Simulation summary

Crystal & Symmetry & Case & Method & Remark & ω_max(Γ) [cm-1] \\
\hline
Ni₃Al₂Bi & P6̄m2 & - & SevenNet-0 (machine-learned potential) & without LO-TO splitting & 300 \\
delafossite ScCuO₂ & R3̄m & (112̄0)-plane biaxial strain: +1% & MACE-MPA-0 (machine-learned potential) & without LO-TO splitting & 629 \\
CsRbLiRhBr₆ & P3m1 & (112̄0)-plane biaxial strain: -1.5% & PBEsol & without LO-TO splitting & 300 \\
ZrRu₄Si₃ & P4/mmm & - & PBEsol & without LO-TO splitting & 422 \\
AgAl3 & Cmcm & - & r²SCAN & without LO-TO splitting & 312 \\
BaCu₂S₂ & I4₁/amd & (001)-plane biaxial strain: -3% & r2SCAN+D3(BJ) & without LO-TO splitting & 399 \\
Ru₄GeSi₃ & R3 & P = 2 GPa & r²SCAN & without LO-TO splitting & 441 \\
NbRuCo₂ & P4/mmm & at the lattice parameters of VRuCo₂ & HSE06 & doubtful; without LO-TO splitting & 379 \\